{"compound": "orthorhombic F2V", "space_group": "Pmmn, orthorhombic", "method": "r2SCAN+U+rVV10", "magnetic moment [μB/atom]": 0.00}
{"compound": "orthorhombic Ca2NiO4", "space_group": "Pbam, orthorhombic", "system": "temperature: 600, bands: hse06, doping: 21", "method": "Boltzmann transport at a constant relaxation time (r2SCAN's bands fitted to HSE06's, with spin-orbit coupling)", "Seebeck coefficient with 10²¹ electrons per cm³ at 600 K from the bands alone [μV/K]": -182, "conductivity mass with 10²¹ electrons per cm³ at 600 K [mₑ]": 2.40, "complexity factor with 10²¹ electrons per cm³ at 600 K": 2.2, "peak power factor with electrons at 600 K for 10 fs [μW/(cm K²)]": 38.8, "peak power factor with electrons at 600 K for 10 fs along the best axis [μW/(cm K²)]": 82.3, "ratio of the best axis's peak power factor with electrons at 600 K to the worst axis's at that doping": 24.1}